Zr3NbN4 (C2/m, no. 12) / DFT-r2SCAN / bulk modulus B0: 272 GPa
CuInGe2N4(112) surface (I-4, no. 82) / r²SCAN+rVV10 / γ_surf: 2.17 J/m2
Mn3ScO6 (P-1, no. 2) / Meep, on r²SCAN with the gap of HSE06 / wire-grid polarization extinction ratio (PER) at 193 nm: 40.0 dB / transmittance of the wire-grid polarizer at 193 nm: 26 %
Li7NbO6 (R3, no. 146) / an optimally tuned hybrid with spin-orbit coupling / calculated VBM–CBM gap: 6.50 eV
thallium phosphide (F-43m, no. 216) / HSE06+D3 / ρ: 7.47 g cm⁻³ / decomposition energy (negative if stable): 209 meV per atom
YAs (P63/mmc) / DFT-r2SCAN / shear modulus: 55 GPa / E: 135 GPa
YCAt (C2/m, no. 12) / r²SCAN+D4 / calculated VBM–CBM gap: 0.00 eV
LiGeB3 (Pa-3, no. 205) / DFT-r2SCAN / volume per atom: 11.5 Å^3/atom
Sb3AsO6 (P21) / DFT-HSE06 / calculated minimum vertical gap between the valence and conduction bands: 4.26 eV
Cs3NiO3 (Pbca, no. 61) / r²SCAN+U / ρ: 5.20 g cm⁻³ / decomposition energy (negative if stable): 25 meV per atom
HgTe2 (P-42_1m, no. 113) / r²SCAN+rVV10 / net spin moment: 0.00 μB/atom
Ga2SnSe3 (P6_3mc, no. 186) / r²SCAN+rVV10 / bulk modulus B0: 26 GPa